First-principles data

sphalerite ZnTe, Zn 2p XPS peak, reference: zinc, in space group 194 by r2SCAN → core-level binding energy referenced to the VBM 1021.61 eV, ΔBE -0.19 eV, initial-state term of the binding energy shift ΔE_B -1.06 eV, core-hole screening contribution to the binding energy shift 0.88 eV
cubic PbZrO3 (Pm-3m), Zr 3d5/2 core level by HSE06 → core-level binding energy referenced to the VBM 177.48 eV